Simulation summary

As measured, SiO2 (amorphous) has an ionisation energy of 9.4 eV. We ran HSE06@PBE on the (0001) surface of α-quartz SiO2 in P3221 (7.3 Å film) and found that its ionization energy is 9.87 eV.

We ran LDA on CdHgZn2P2BrCl in Cm and found that its electron band mass is 0.16 mₑ.

We ran PBE on the (11-20) face of tungsten monophosphide (WP) in P-6m2 (11.2-Å-thick slab) (remark: doubtful: it includes the strain energy of another functional's geometry) and found that its surface energy per unit area is 2.42 J/m^2.

When a free-standing 2D crystal of NiPO3 in C2/m (2 monolayers) is calculated with HSEsol (remark: not the ground state; doubtful: the step to a band edge, which was taken from another method's bands, may not hold here), the calculated electronic band gap is 3.47 eV.

When the (010) surface of CrTaN2 in Cm (6.2 Å film) is calculated with PBEsol (remark: not the ground state), the work function is 3.67 eV.

When Co6Cu in R-3m is calculated with PBEsol, the electronic DOS in a window of about ±0.2 eV centered on the Fermi energy is 0.966 states/eV per atom, the spin polarization near the Fermi level is -67.34 % and the largest atomic spin magnetic moment is 1.655 Bohr magnetons.

When TaMnIrAl in F-43m is calculated with SevenNet-l3i5 (machine-learned potential), the volume per atom is 14.5 Å3/atom.

When a thin film exposing the (0001) face of metallic lithium (Li) (thickness ≈ 10 Å, Au substituted for the outermost Li) is calculated with PW91, the electronic DOS in a window of about ±0.2 eV centered on the Fermi energy is 0.338 states/eV per atom.

When a neutral vacancy on the Hf sublattice (VHf) in HfNbSnS6 in P3m1 (36-atom host supercell) is calculated with PBE+D3(BJ), the mean outward displacement of first-shell atoms from the defect site is 0.003 angstrom and the maximum atomic displacement in the host lattice is 0.085 angstrom.

We ran PBE+U on the (11-20) face of O2-lithium cobaltate (7.0-Å-thick slab) and found that its CBM depth below vacuum is 4.26 eV.

We ran PBE on the (010) surface of monoclinic Ga2S3 in Cc (13.1 Å film) and found that its surface energy per unit area is 0.41 J/m^2.

When a neutral vacancy on the Al sublattice (VAl) (11-fold site) in CoAuAl3 in P3m1 (30-atom supercell, referenced to the pure elements) is calculated with LDA, the energy of formation is 2.33 eV.

We ran HSEsol on InAlO3 in R3m and found that its calculated direct band gap is 3.790 eV.

We ran PET-OMat-S (machine-learned potential) on In3Ga4P5As2 in Cm and found that its E_f is -0.30 eV atom⁻¹.

We ran rev-vdW-DF2 on CsSrBrCl2 in P4mm and found that its electron band mass is 0.39 mₑ.

We ran MACE-MPA-0 (machine-learned potential) on ordered Na0.5Li0.5Ta0.5Nb0.5O3 in R3 and found that its c44 is 47.61 GPa, its maximum zone-centre vibrational frequency of the computational cell is 896.0 cm-1, its energy of mixing ΔE_mix (reference states: Li2TaNbO6 and Na2TaNbO6, both in space group R3) is 17.70 meV atom⁻¹, its ν_VRH is 0.259, its polycrystalline longitudinal sound velocity is 5.562 km s⁻¹ and its S-wave velocity of the polycrystalline material is 3.173 km s⁻¹.